First-principles data

La2Si2O7 (space group No. 12), (110) surface, 5.7-Å-thick slab by HISS → calculated band gap 5.70 eV
YbIr, (110) film, about 12 Å thick by PBEsol → lattice constant a 3.325 Å, lattice constant b 4.703 Å
ordered Ag2Al0.5Ga0.5 (space group No. 26) by revTPSS (remark: doubtful: it includes the strain energy of another functional's geometry) → formation energy -0.07 eV per atom
VMn2As (space group No. 225) by r2SCAN → volume 11.4 Å³ per atom
CsLuTe2 (space group No. 166) by PBEsol → mean electron effective mass 0.39 electron masses
YFeGe2 (space group No. 166), neutral antisite germanium on the iron sublattice (Ge(Fe)), supercell size: 32 atoms by HSE06 (remark: not the ground state) → density of states within about 0.4 eV of the Fermi level 0.281 states/eV per atom, spin polarisation near the Fermi level -11.22 %, net spin moment of the cell 14.94 μB, largest spin moment on one atom 2.645 μB
Al2Ti2GeO9 (space group No. 12), phosphorus atom occupying an oxygen lattice site (P(O)) (site 3 of 7), site fraction 1/18 by LDA (remark: doubtful: the moment doesn't fit the electron count, so bands are partly filled on this k-mesh) → net spin moment of the cell 0.500 μB, largest spin moment on one atom 0.398 μB
Fe3C (space group No. 167) by r2SCAN → density of states within about 0.4 eV of the Fermi level 0.577 states/eV per atom, spin polarisation near the Fermi level -54.24 %, largest spin moment on one atom 2.341 μB
CdInSbS (space group No. 160), (11-20) surface, 6.6-Å-thick slab by HSEsol → ionization potential 5.53 eV
Li2Nb2Se3S (space group P3m1), (11-20) surface, 6.9 Å film by r2SCAN+D3(BJ)-ATM → ionization potential 4.17 eV
CrGa4 (space group R-3m), W substituting for Cr, 1 in 5 by r2SCAN → lattice constant a 7.992 Å, lattice constant c 4.895 Å, mean distance from the doped site to its 8 nearest neighbours 2.513 Å, change in volume per atom 2.791 %
Cs2As2P (space group No. 69) by PBEsol → hole mass (harmonic mean over directions) 0.535 m_e, highest zone-centre vibration of the computed cell 410.8 cm⁻¹
In2SnS (space group No. 122), (110) surface, 8.8-Å-thick slab by HSE03+SOC → calculated band gap 1.04 eV
ZrTa2WC4 (space group R3m), (11-20) surface, 6.3 Å film by r2SCAN → surface energy 3.14 J/m²
Rh5PtAl6 (space group No. 12), lead atom occupying an aluminum lattice site (Pb(Al)) (next to 6 Al, 2 Pt and 6 Rh), site fraction 1/18 by LDA (remark: doubtful: it includes the strain energy of another functional's geometry) → substitution energy 3.53 eV
LaO2 (space group No. 38), (010) surface, 3.7-Å-thick slab by HSE06 → calculated band gap 3.74 eV